crystal & symmetry & system & theory & remark & defect formation enthalpy ΔHf [eV] \\
\hline
HfZr3VN5 & I4mm & v(N) (q = 0) defect (next to 4 V and 2 Zr), pure-element reservoirs, 50-atom supercell & SevenNet-l3i5 (machine-learned potential) & not the ground state & 2.06 \\
SnGeSi10 & P3m1 & neutral Ge vacancy, 48-atom cell, from the pure elements & SevenNet-0 (machine-learned potential) & - & 2.46 \\
Mg2Sc6C & Fm-3m & neutral Mg vacancy, 36-atom cell, from the pure elements & hybrid DFT (HSE06) & doubtful: it includes the strain energy of another functional's geometry & 2.56 \\
Sc4GeAsTe2 & P2/m & V(Ge) (q = 0) defect, pure-element reservoirs, 32-atom supercell & DFT (r2SCAN) & - & 3.12 \\